Within harmonic transition-state theory on RPBE//rev-vdW-DF2, the reaction Sc(N(CH3)2)* + H* → Sc* + HN(CH3)2* on Sc/Si-terminated ScSi(010) (axes c < a < b) (remark: the saddle is only one stage's, and another may be higher; DFT didn't follow the whole path) is found to have a lg(kf/s⁻¹) at 200 °C, site-normalised, unit coverages of -6.5, a lg(kf/s⁻¹) at 300 °C, site-normalised, unit coverages of -3.1, a lg(kf/s⁻¹) at 400 °C, site-normalised, unit coverages of -0.7 and a log10 kb (s⁻¹ per site, unit coverages) at 300 °C of 8.1.